[r2SCAN meta-GGA] Ti₂Mn₃Al (P4/mmm, #123): mean Bader charge (Ti) = 1.04 e, mean Bader charge (Mn) = -0.81 e, mean Bader charge (Al) = 0.36 e
[r2SCAN meta-GGA] Sc₆NiCu (I4/mmm, #139): field gradient Vzz (Ni) = 0.58 ×10²¹ V/m², field gradient's asymmetry (Ni) = 0.00, quadrupole coupling size (Ni) = 2.29 MHz, highest NQR line (Ni) = 1.15 MHz, field gradient Vzz (Cu) = -0.53 ×10²¹ V/m², field gradient's asymmetry (Cu) = 0.00